Simulation summary

compound, symmetry, system, method, result
ordered In0.5Ga0.5As, -, "In primary knock-on atom (PKA), CuAu-ordered zinc blende structure, bonded to 4 As, 144-atom cell at 0 K, kicked along [-0.48 -0.73 1], 14° from pointing at a bonded neighbour, on a line that passes 0.6 Å from the As atom 2.5 Å ahead, one trajectory after a recoil of 10.9 eV", r2SCAN molecular dynamics, PKA kinetic energy at t = 841.11 fs 0.11 eV
GaSb, F-43m, "recoiling Ga atom, bonded to 4 Sb, 144-atom cell at 0 K, kicked along [1 1 0.17], 28° from pointing at a bonded neighbour, on a line that passes 0.5 Å from the Ga atom 4.3 Å ahead, one trajectory after a recoil of 11.9 eV", r2SCAN molecular dynamics, PKA kinetic energy at t = 57.33 fs 4.24 eV; PKA kinetic energy at t = 89.05 fs 2.92 eV; PKA kinetic energy at t = 132.29 fs 0.59 eV; PKA kinetic energy at t = 199.79 fs 0.21 eV; PKA kinetic energy at t = 289.79 fs 0.30 eV; PKA kinetic energy at t = 439.79 fs 0.00 eV